Simulation summary

Ag8CuSb3 (space group P3m1)
functional: HISS
calculated band gap: 0.00 eV

Ag4TeO4S (space group P2_13), at 20 GPa
functional: r²SCAN
calculated band gap: 1.77 eV

Ge2Sn3C3 (space group Pm), +0.75% uniaxial strain along [100]
functional: HSE
calculated band gap: 0.00 eV

C14N2H6SeS (space group P1)
functional: r2SCAN+D4
calculated band gap: 1.62 eV

HfS3 (space group P2_1/m)
functional: HSE06+D3
calculated band gap: 1.93 eV
measured: optical gap 2.8 eV (ZrSe3 type, optical absorption)

Pb3Zn4Te7 (space group Cm)
functional: PBE0
calculated band gap: 2.01 eV

Ba4Zr3S10 (space group I4/mmm), +3% uniaxial strain along [110], other dimensions held
functional: PBE0
calculated band gap: 1.89 eV

Nb2Co4Si3 (space group P-3m1)
functional: HSE
calculated band gap: 0.00 eV